{"compound": "(114)-oriented MnPd4Au3 surface", "space_group": "I4/mmm, No. 139", "method": "DFT (r2SCAN)", "specific surface energy [J m-2]": 1.3}
{"compound": "calcium ferrite (CaFe2O4)", "method": "DFT (r2SCAN)", "mass density [g/cm³]": 4.85, "E_compound − E_competing phases [meV atom⁻¹]": 19, "cohesive energy E_c [eV atom⁻¹]": 5.39, "experimental value": "density = 4.68 g/cm³"}
{"compound": "SrFeTeO6", "space_group": "C2, No. 5", "method": "DFT (r2SCAN)", "remark": "without scattering by spins", "a-axis lattice thermal conductivity at 300 K (r2SCAN, phonon BTE) [W m⁻¹ K⁻¹]": 7.39, "b-axis lattice thermal conductivity at 300 K from the Boltzmann transport equation with r2SCAN [W m⁻¹ K⁻¹]": 6.86, "lattice thermal conductivity along [001] at 300 K obtained by solving the BTE with r2SCAN force constants [W m⁻¹ K⁻¹]": 4.09, "isotopically pure average lattice thermal conductivity at 300 K (r2SCAN, BTE) [W m⁻¹ K⁻¹]": 6.15, "maximum directional lattice thermal conductivity at 300 K from the Boltzmann transport equation with r2SCAN [W m⁻¹ K⁻¹]": 7.39}
{"compound": "pyroxene-type BiGaO3", "method": "r2SCAN+rVV10, without spin-orbit coupling, over all directions", "electron effective mass m* [m0]": 0.36}